V_O with NH added, near the amorphous HfO2/amorphous In3GaZn2O8 interface (in the amorphous In3GaZn2O8, 0.5 Å away from interface 1) was studied in r2SCAN meta-GGA (remark: one site in one model; the glass itself may hold the carrier; the passivant doesn't stay bonded at the defect; includes a wider rearrangement of the stack; the same calculation in HSE06 missed its lab check), where its trap energy ET − EV for the +4/0 transition, with respect to the a-In3GaZn2O8 valence band equals 0.13 eV.

Within HSE06 hybrid DFT, a vacant O site with 2 N occupying 2 adjacent O sites, near the amorphous Al2O3/amorphous In3GaZn2O8 interface (in the amorphous In3GaZn2O8, 0.4 Å away from interface 1) (remark: one site in one model; the glass itself may hold the carrier; includes a wider rearrangement of the stack; this method missed its lab check) is found to have a trap energy ET − EV for the +1/0 transition, with respect to the a-In3GaZn2O8 valence band of 2.02 eV.